DFT results

Compound & Space group & Case & Method & Remark & Result \\
\hline
WF3 adsorbed on the W(110) surface & - & - & detailed balance with unit sticking on r²SCAN+rVV10//rev-vdW-DF2 & the same calculation in rev-vdW-DF2 missed its lab check on binding energies & log10 of the desorption rate constant in s⁻¹ (200 °C) -40.6; log10 of the desorption rate constant in s⁻¹ (300 °C) -30.4; log10 of the desorption rate constant in s⁻¹ (400 °C) -23.2 \\
amorphous InGaZnO4 (cooled at 3 K/ps) & - & O atom (bonded to 3 In and 1 Ga; to 2 In and 1 Ga without the defect; 2.48 Å from the defect) at interstitial H (charge -1; as a hydroxyl; nearest metals Ga at 2.4 Å, In at 2.7 Å, Ga at 2.7 Å, In at 2.9 Å and Ga at 3.2 Å) & DFT-r2SCAN & not checked against measurements; a learned potential made the glass; it may ionize in a larger cell; metals trap two of the electrons, and in HSE06 such forms are almost never as stable as charge +1; without the cell's charged background, about 0.2 eV higher per unit of positive charge; with the core hole its sign may differ & initial-state O 1s binding-energy shift (relative to its element's mean in the defect-free film) -0.41 eV; initial-state O 1s binding-energy shift (relative to the same atom without the defect) 0.00 eV \\
amorphous indium gallium oxide with an atomic In:Ga ratio of 2:1 & - & O atom (bonded to 3 In and 1 Ga at 1.88 to 2.50 Å), quenched sample no. 2, free of defects & r²SCAN with semicore states & such values missed their lab check; a learned potential made the glass & quadrupole coupling C_Q of ¹⁷O -1.66 MHz \\
tetragonal barium niobium oxide BaNb4O6 & #123 & cell and coordinates from the r²SCAN meta-GGA & DFT-r2SCAN & - & product ρλ of resistivity and mean free path (constant mean free path, along a) 22.9 ×10⁻¹⁶ Ω m²; product ρλ of resistivity and mean free path (constant mean free path, along c) 26.6 ×10⁻¹⁶ Ω m²; product ρλ of resistivity and mean free path (constant mean free path, from the conductivity's mean over directions) 24.0 ×10⁻¹⁶ Ω m² \\